[rev-vdW-DF2] TiI4* + SiI3* → TiI3* + SiI4* on Si-terminated C49-phase TiSi2(021), indexed in the a < c < b setting (remark: this method puts whole depositions too far uphill; the surface itself rearranges; an adsorbate has partly split): energy of reaction with all species adsorbed separately = 1.29 eV